{"formula": "MgMnCrO₄", "sg": "C2/c", "xc": "r2SCAN+U", "net magnetic moment μ [Bohr magnetons per atom]": 0.00}
{"formula": "NaAgMnTe₂", "sg": "P3m1", "xc": "r2SCAN", "net magnetic moment μ [Bohr magnetons per atom]": 0.00}
{"formula": "MgBe₅N₄", "sg": "P6₃mc", "xc": "PBE", "net magnetic moment μ [Bohr magnetons per atom]": 0.00}
{"formula": "Rb2NaP", "sg": "P63/mmc", "xc": "r2SCAN+rVV10", "net magnetic moment μ [Bohr magnetons per atom]": 0.00}
{"formula": "Cs₂Mn₃F₁₂", "sg": "Cm", "xc": "r2SCAN+U", "remark": "the magnetic order is undecided", "net magnetic moment μ [Bohr magnetons per atom]": 0.65}
{"formula": "VFeB3", "sg": "Cmcm", "xc": "r2SCAN", "net magnetic moment μ [Bohr magnetons per atom]": 0.00}
{"formula": "AgBaNdTe₃", "sg": "Cmcm", "xc": "PBE", "remark": "4f moments left out", "net magnetic moment μ [Bohr magnetons per atom]": 0.00}
{"formula": "K₆Co₄O₁₁", "sg": "C2/m", "xc": "HSE06", "net magnetic moment μ [Bohr magnetons per atom]": 0.00}